Simulation summary

| compound | system | functional | length of the new La-F bond in the product [Å] |
|---|---|---|---|
| hexagonal La2O3(0001) with no adsorbates | etch step *LaF + HF(g) → *LaF-F + H (on 1 O) (HF splitting its H-F bond; once the site has reacted with 1 HF), A_cell = 1.20 nm² | r2SCAN+rVV10 | 2.26 |